## AgTaF6 (P-31c, #163)
r2SCAN meta-GGA results
strongest infrared line: 571 cm-1
strongest infrared line's intensity: 631 km/mol
total infrared intensity: 2206 km/mol
highest polar longitudinal frequency: 660 cm-1

## Mg2Ga2SeS4 (P-3m1)
r2SCAN+rVV10 and r2SCAN results
strongest infrared line: 268 cm-1
strongest infrared line's intensity: 1475 km/mol
total infrared intensity: 3231 km/mol
highest polar longitudinal frequency: 463 cm-1

## Mg2PdO4 (Imma)
r2SCAN meta-GGA results
strongest infrared line: 518 cm-1
strongest infrared line's intensity: 1092 km/mol
total infrared intensity: 3916 km/mol
highest polar longitudinal frequency: 717 cm-1

## wolframite-type ScTaO4
r2SCAN meta-GGA results
strongest infrared line: 290 cm-1
strongest infrared line's intensity: 1257 km/mol
total infrared intensity: 8178 km/mol
highest polar longitudinal frequency: 835 cm-1

## Y2Pt2O7 (Fd-3m, #227)
r2SCAN meta-GGA results
strongest infrared line: 618 cm-1
strongest infrared line's intensity: 3119 km/mol
total infrared intensity: 6635 km/mol
highest polar longitudinal frequency: 682 cm-1

## Ca2Mn2Si4O11(OH)4·2H2O (C2)
r2SCAN+U and HSE06 results
strongest infrared line: 3021 cm-1
strongest infrared line's intensity: 7053 km/mol
total infrared intensity: 31220 km/mol
highest polar longitudinal frequency: 3757 cm-1

## Al2TeS2 (I41md)
r2SCAN+rVV10 and r2SCAN results
strongest infrared line: 359 cm-1
strongest infrared line's intensity: 1183 km/mol
total infrared intensity: 1998 km/mol
highest polar longitudinal frequency: 503 cm-1

## YAuTe2 (Cm, #8)
r2SCAN+rVV10 and r2SCAN results
strongest infrared line: 142 cm-1
strongest infrared line's intensity: 144 km/mol
total infrared intensity: 655 km/mol
highest polar longitudinal frequency: 189 cm-1

## ZrGeO4 (I41/amd)
r2SCAN meta-GGA results
strongest infrared line: 707 cm-1
strongest infrared line's intensity: 2175 km/mol
total infrared intensity: 5758 km/mol
highest polar longitudinal frequency: 897 cm-1

## K2Na2Gd4Nb2O13 (C2/c, #15)
r2SCAN and HSE06 results
strongest infrared line: 385 cm-1
strongest infrared line's intensity: 1427 km/mol
total infrared intensity: 15757 km/mol
highest polar longitudinal frequency: 849 cm-1

## Ag2FeF5 (Immm, #71)
r2SCAN+U and HSE06 results
strongest infrared line: 449 cm-1
strongest infrared line's intensity: 555 km/mol
total infrared intensity: 2174 km/mol
highest polar longitudinal frequency: 579 cm-1

## Ba3CoSb2O9 (P-3m1, #164)
r2SCAN+U and PBEsol+U results
strongest infrared line: 619 cm-1
strongest infrared line's intensity: 2607 km/mol
total infrared intensity: 11700 km/mol
highest polar longitudinal frequency: 711 cm-1

## NaCr3O8 (C2/m, #12)
r2SCAN+U and HSE06 results
strongest infrared line: 806 cm-1
strongest infrared line's intensity: 3509 km/mol
total infrared intensity: 9758 km/mol
highest polar longitudinal frequency: 1066 cm-1

## CsK2Yb(PO4)2 (P-3m1, #164)
r2SCAN and HSE06 results
strongest infrared line: 971 cm-1
strongest infrared line's intensity: 5561 km/mol
total infrared intensity: 9635 km/mol
highest polar longitudinal frequency: 1165 cm-1

## Zr9VO20 (P1, #1)
r2SCAN+U and HSE06 results
strongest infrared line: 456 cm-1
strongest infrared line's intensity: 8408 km/mol
total infrared intensity: 36983 km/mol
highest polar longitudinal frequency: 783 cm-1

## CoO (R-3m, #166)
r2SCAN+U and HSE06 results
strongest infrared line: 371 cm-1
strongest infrared line's intensity: 753 km/mol
total infrared intensity: 1183 km/mol
highest polar longitudinal frequency: 581 cm-1
experiment: CoO (Fm-3m): zone-centre LO phonon 546 cm⁻¹

## CaFeV(P2O7)2 (P1, #1)
r2SCAN+U and HSE06 results
strongest infrared line: 1128 cm-1
strongest infrared line's intensity: 2028 km/mol
total infrared intensity: 19353 km/mol
highest polar longitudinal frequency: 1283 cm-1

## C4H12Cu3Mo2N2O10 (P-1, #2)
r2SCAN+U+rVV10 and HSE06 results
strongest infrared line: 732 cm-1
strongest infrared line's intensity: 2946 km/mol
total infrared intensity: 12779 km/mol
highest polar longitudinal frequency: 3569 cm-1

## Cu2MgF6 (Pnnm)
r2SCAN and HSE06 results
strongest infrared line: 382 cm-1
strongest infrared line's intensity: 345 km/mol
total infrared intensity: 2083 km/mol
highest polar longitudinal frequency: 629 cm-1

## cubic perovskite NdAlO3
r2SCAN meta-GGA results
strongest infrared line: 437 cm-1
strongest infrared line's intensity: 2086 km/mol
total infrared intensity: 4567 km/mol
highest polar longitudinal frequency: 786 cm-1

## AgSnF5 (C2/c)
r2SCAN meta-GGA results
strongest infrared line: 605 cm-1
strongest infrared line's intensity: 298 km/mol
total infrared intensity: 1409 km/mol
highest polar longitudinal frequency: 652 cm-1

## Mg2TiO4 (Pbam, #55)
r2SCAN meta-GGA results
strongest infrared line: 33 cm-1
strongest infrared line's intensity: 1772 km/mol
total infrared intensity: 7597 km/mol
highest polar longitudinal frequency: 763 cm-1

## YOF (Pbca, #61)
r2SCAN meta-GGA results
strongest infrared line: 258 cm-1
strongest infrared line's intensity: 323 km/mol
total infrared intensity: 1772 km/mol
highest polar longitudinal frequency: 595 cm-1

## BaSn2S5 (Pccn, #56)
r2SCAN+rVV10 and r2SCAN results
strongest infrared line: 241 cm-1
strongest infrared line's intensity: 423 km/mol
total infrared intensity: 2850 km/mol
highest polar longitudinal frequency: 358 cm-1

## SmCrS3 (Pnma, #62)
r2SCAN and PBEsol+U results
strongest infrared line: 247 cm-1
strongest infrared line's intensity: 427 km/mol
total infrared intensity: 2192 km/mol
highest polar longitudinal frequency: 385 cm-1

## Ba2GeTe2F2 (P-4m2)
r2SCAN+rVV10 and r2SCAN results
strongest infrared line: 253 cm-1
strongest infrared line's intensity: 656 km/mol
total infrared intensity: 2146 km/mol
highest polar longitudinal frequency: 322 cm-1

## BaMn2O(PO4)2 (C2, #5)
r2SCAN+U and HSE06 results
strongest infrared line: 998 cm-1
strongest infrared line's intensity: 1423 km/mol
total infrared intensity: 9154 km/mol
highest polar longitudinal frequency: 1161 cm-1

## TbTaO4 (P2/c, #13)
r2SCAN meta-GGA results
strongest infrared line: 657 cm-1
strongest infrared line's intensity: 1110 km/mol
total infrared intensity: 5837 km/mol
highest polar longitudinal frequency: 832 cm-1

## CuC4ONH7Cl (C2/m, #12)
r2SCAN+rVV10 and r2SCAN results
strongest infrared line: 2073 cm-1
strongest infrared line's intensity: 1260 km/mol
total infrared intensity: 2124 km/mol
highest polar longitudinal frequency: 3145 cm-1

## trigonal NaLiSO4
r2SCAN meta-GGA results
strongest infrared line: 1113 cm-1
strongest infrared line's intensity: 982 km/mol
total infrared intensity: 3261 km/mol
highest polar longitudinal frequency: 1217 cm-1

## Co(PF6)2 (P-1, #2)
r2SCAN+U+rVV10 and HSE06 results
strongest infrared line: 865 cm-1
strongest infrared line's intensity: 965 km/mol
total infrared intensity: 5219 km/mol
highest polar longitudinal frequency: 982 cm-1

## Cs3(B12H12)Br (R-3m, #166)
r2SCAN meta-GGA results
strongest infrared line: 2539 cm-1
strongest infrared line's intensity: 2079 km/mol
total infrared intensity: 5163 km/mol
highest polar longitudinal frequency: 2588 cm-1